Compound; Symmetry; Theory; Result; observed
BaSrMo2O6; P4/mmm; r²SCAN; volume 13.0 Å³ per atom; -
Ca3Zn2P2H4; I4/mmm, no. 139; GGA-PBE; volume 15.3 Å³ per atom; -
NiB2S2; P-3m1, no. 164; GGA-PBE; formation energy 0.07 eV per atom; -
aragonite CaCO3; Pnma, no. 62; HSE; formation energy -2.33 eV per atom; formation enthalpy -1207.1 kJ/mol (aragonite)